First-principles data

Crystal; Space group; Case; Method; Remark; Result; experiment
Ba2CaTi3O9; #123; biaxially strained by +1% in the (001) plane; PBE; -; calculated band gap 1.74 eV; -
ordered Ge0.5Sn0.5Se0.5Te0.5; #123; -; PBEsol; doubtful: it includes the strain energy of another functional's geometry; energy of formation -0.21 eV per atom; -
Sc2GaAlO6; R3; -; PBE; doubtful; hole mass (harmonic mean over directions) 1.313 m_e; -
V6Ga2Si3; #72; -; PBE; -; volume 13.6 Å³ per atom; -
SrSnF2I2; -; 2D sheet; r²SCAN; doubtful; ionization potential 6.52 eV; -
rock-salt BaO; Fm-3m; -; r2SCAN+D3(BJ); -; volume 21.4 Å³ per atom; -
alpha-aluminum hydride; -; biaxially strained by -0.8% in the (0001) plane; r²SCAN; -; lowest optical phonon at the zone centre (negative if imaginary) 329.9 cm⁻¹; -
WMo2Si6; #21; -; r²SCAN; -; volume 13.3 Å³ per atom; -
Ti2NbN3; #71; biaxially strained by +1% in the (100) plane; PBE; -; "density of states within about 0.2 eV of the Fermi level 0.439 states/eV per atom; energy relative to the unstrained cell 3.400 meV/atom; mean in-plane stress, positive in tension 5.547 GPa"; -
CdI2; -; sheet; PET-MAD-S 1.6 (machine-learned potential); -; mean in-plane Young's modulus of the sheet 22.81 N/m; -
ordered Hg0.5Zn0.5S; #160; pressurized to 4 GPa; LDA; -; volume 20.4 Å³ per atom; -
ordered Hf0.5Ti0.5S2; #65; -; PET-OMAD-S (machine-learned potential); -; energy of formation -1.35 eV per atom; -
SnGeO4; Imm2; -; MACE-MPA-0 (machine-learned potential); -; energy relative to the Cmmm order -1.715 meV/atom; -
Sb2Se2Te; #166; +3% biaxial strain in (0001), no Poisson relaxation; PBE+D3; -; lowest optical phonon at the zone centre (negative if imaginary) 45.12 cm⁻¹; -
Sr2PtO2S2; #44; pressurized to 9 GPa; LDA+SOC; doubtful; density of states within about 0.2 eV of the Fermi level 0.082 states/eV per atom; -
MoGeSi; Fdd2; -; WC; -; density of states within about 0.2 eV of the Fermi level 0.284 states/eV per atom; -
ordered Zr0.5Ti0.5MoSi2; #25; uniaxial strain ε = +1% along [001]; LDA (VWN); -; density of states within about 0.2 eV of the Fermi level 0.632 states/eV per atom; -
Co2NiCu2; #156; uniaxial strain ε = -0.75% along [0001]; PET-OMat-S (machine-learned potential); -; "energy relative to the unstrained cell 0.510 meV/atom; uniaxial stress, positive in tension -1.945 GPa"; -
ZrHfO4; Pnc2; on the lattice of ZrTiO4; HSE06; -; calculated smallest direct gap 6.274 eV; -
SnBiF; #187; -; WC; -; "density of states within about 0.2 eV of the Fermi level 0.510 states/eV per atom; mean Fermi velocity 6.960 10⁵ m/s"; -
ordered Sc0.6Ga0.4N; #71; -; PBEsol; doubtful; mean electronic relative permittivity 9.512; -
InB3N3P; #25; -; PET-OMat-S+D3(BJ) (machine-learned potential); -; energy of formation -0.07 eV per atom; -
ordered Mg0.5Zn0.5SiO3; #146; -; MACE-MPA-0 (machine-learned potential); -; volume 9.2 Å³ per atom; -
Ti2S3Se; -; sheet, +2% uniaxial strain along a shortest lattice vector; revPBE; -; electron affinity 5.72 eV; -
AuCuIn8; #21; -; PBE; doubtful: the k-mesh, or the interpolation on it, may be too coarse; density of states within about 0.2 eV of the Fermi level 0.386 states/eV per atom; -
Mn3Co; #123; +3% biaxial strain in (001), no Poisson relaxation; PBE; doubtful; "mean distance to the nearest neighbour 2.527 Å; shortest distance from Mn to its first shell of neighbours 2.527 Å; longest distance from Mn to its first shell of neighbours 2.527 Å"; -
AlN; F-43m; +0.8% biaxial strain in the (001) plane; PBE; -; "lowest optical phonon at the zone centre (negative if imaginary) 623.9 cm⁻¹; mean electronic relative permittivity 4.676"; unstrained AlN (zinc blende, F-43m): electronic permittivity 4.2
Ti3CN2; #69; -; PBEsol; -; "density of states within about 0.4 eV of the Fermi level 0.331 states/eV per atom; energy relative to the Cmmm order 2.611 meV/atom"; -
Sn2TiTaO6; #25; biaxially strained by -1% in the (001) plane; r²SCAN; -; calculated band gap 0.00 eV; -
NbMo; R-3m; -; LDA; -; energy of formation 0.27 eV per atom; -
In2GaSeS3; #156; pressurized to 6 GPa; PBE+D3; -; volume 22.4 Å³ per atom; -
germanium selenide; -; 2D sheet; PBE; -; lowest optical phonon at the zone centre (negative if imaginary) 69.06 cm⁻¹; -